compound; case; method; remark; initial-state Ga 1s binding-energy shift (relative to its element's mean in the defect-free film) [eV]; initial-state Ga 1s binding-energy shift (relative to the same atom without the defect) [eV]
amorphous InGaZnO4 of low density (5.24 g/cm³); "Ga atom (bonded to 4 O; 3.96 Å from the defect) at interstitial H (charge -1; as H on metal; nearest metals In at 1.9 Å, In at 2.1 Å, Ga at 3.1 Å, Zn at 3.3 Å and Zn at 3.5 Å)"; r2SCAN; "not checked against measurements; a learned potential made the glass; usually not the lowest form at this charge; without the cell's charged background, about 0.2 eV higher per unit of positive charge; with the core hole its sign may differ"; 0.09; 0.08